Simulation summary

crystal; system; functional; remark; initial-state O 1s binding energy relative to the average for oxygen in the defect-free film [eV]; O 1s binding energy shift without final-state effects, relative to the same atom in the absence of the defect [eV]
amorphous-phase InGaZnO4; "O atom (bonded to 1 In and 2 Ga; 2.89 Å from the defect) at interstitial H (charge -1; as a hydroxyl; nearest metals Ga at 2.5 Å, Zn at 2.7 Å, In at 3.0 Å, In at 3.2 Å and Zn at 3.6 Å)"; r²SCAN; "not checked against measurements; a learned potential made the glass; metals trap two of the electrons, and in HSE06 such forms are almost never as stable as charge +1; includes a lasting rearrangement of the glass; without the cell's charged background, about 0.2 eV higher per unit of positive charge; with the core hole its sign may differ"; 0.23; -0.01